DFT results

With HSE03, we obtain for substitutional C on the Ge site (C(Ge)) (site 1 of 2) in ordered GeS₀.₅Te₀.₅ (Cm, no. 8) (1 in 18) a theoretical widest gap near the Fermi level of 0.422 eV and a theoretical gap between filled and empty levels of 0.422 eV.